Compound, Symmetry, Functional, Bulk modulus [GPa]
Co2IrAl3, P4/mmm, r2SCAN, 205
Li2PtF6 (lithium hexafluoroplatinate(IV)), P4_2/mnm, r2SCAN, 57
Ba2Zn3As2O2, I4/mmm, r2SCAN, 70
Zr3Pt3ZnIn2, Amm2, r2SCAN, 150